Zn at the Σ9 (111)/(1̄1̄5) asymmetric [11̄0] tilt boundary of an fcc Cu bicrystal, areal solute density 1/1.00 nm⁻² by DFT-r2SCAN (remark: not checked against measurements) => E(solute at its as-cleaved free-surface site) − E(solute on a substitutional site in bulk Cu) -0.24 eV